GGA-PBEsol predicts that tetragonal TiHfPb₂O₆ [P4/mmm] has an orientationally averaged effective hole mass (harmonic average) of 0.424 m_e.